Computed values

clean Si(001)-2x1, rebonded SB-stepped, reaction AsH3(g) → AsH2* + H* (dissociative adsorption) at two neighbouring rebonded atoms at a step's foot (bare Si and bare Si), cell cross-section 4.73 nm² parallel to the surface | r²SCAN+rVV10 (remark: the steps were kept buckled, though a level form with spins is lower in some methods) | ΔZPE‡ (transition state minus adsorbed state): -0.08 eV | zero-point energy correction to the transition-state energy relative to the separated reactants: -0.06 eV | zero-point energy correction to the adsorption energy before reaction: 0.02 eV